Calculated properties

We ran r2SCAN + SOC on LaSbTe (space group Pnma) and found that its valence spin splitting is 0.00 meV, its valence spin splitting coefficient α is 0.00 eV Å, its conduction spin splitting is 0.00 meV and its conduction spin splitting coefficient α is 0.00 eV Å. When TlAgNpBr6 (space group P-31c) is calculated with r2SCAN+rVV10, the nearest neighbours (Np–Br) is 2.77 Å, the nearest neighbours (Ag–Br) is 2.86 Å and the nearest neighbours (Tl–Br) is 3.22 Å. We ran r²SCAN on hexagonal Sc4GaGeC2 (space group P-6m2) and found that its energy of formation is -0.69 eV per atom. We ran r2SCAN+U on cubic NaGdCu6O8 (space group Pm-3) and found that its field gradient Vzz (O) is -9.74 ×10²¹ V/m², its field gradient's asymmetry (O) is 0.15, its quadrupole coupling size (O) is 6.03 MHz and its highest NQR line (O) is 1.80 MHz. We ran r²SCAN on elpasolite Cs2NaBiF6 and found that its gap slope with pressure is -5.2 meV/GPa, its theoretical gap slope with log volume is 0.19 eV, its theoretical least direct gap slope with log volume is -1.53 eV and its hydrostatic bulk modulus is 36.9 GPa. We ran r²SCAN on orthorhombic Y4SiCBi (space group Cmcm) and found that its mean Bader charge (Y) is 1.63 e, its mean Bader charge (Si) is -2.29 e, its mean Bader charge (C) is -2.31 e and its mean Bader charge (Bi) is -1.93 e. When orthorhombic Li2PdO2 (space group Immm) is calculated with r²SCAN, the electrons per atom (filled shells, Pd 4d) is 8.6, the band centre from the valence band top (filled shells, Pd 4d) is -2.23 eV, the electrons per atom (filled shells, O 2p) is 5.2 and the band centre from the valence band top (filled shells, O 2p) is -3.58 eV. When La6CuIn2 (space group P-62m) is calculated with r²SCAN, the elastic constant (C11) is 59.7 GPa, the elastic constant (C12) is 26.8 GPa, the elastic constant (C13) is 26.5 GPa, the elastic constant (C33) is 45.5 GPa and the elastic constant (C44) is 20.8 GPa. When YWN3 (space group Pm) is calculated with r²SCAN, the energy above hull is 81 meV/atom, the cohesive energy is 6.43 eV/atom, the density is 6.86 g/cm³ and the formation energy with spin-orbit coupling is -1.130 eV/atom. We ran r²SCAN on orthorhombic Pd3CuAg2 (space group Cmmm) and found that its states at the Fermi level is 0.43 per eV per atom. When tetragonal CH10BN3 (space group I4_1/amd) is calculated with r2SCAN+rVV10, the electron mass (in the ab plane) is 2.6 m_e. When tetragonal Tl2CdF4 (space group I4/mmm) is calculated with r2SCAN shifted to the HSE06 gap, the onset of direct absorption at 1 per μm is 4.86 eV, the theoretical onset above band gap is 0.08 eV, the onset of direct absorption at 10 per μm is 5.17 eV, the direct absorption at 589 nm is 0.00 per μm and the efficiency of an ideal solar cell 0.5 μm thick by direct absorption is 0.0 %.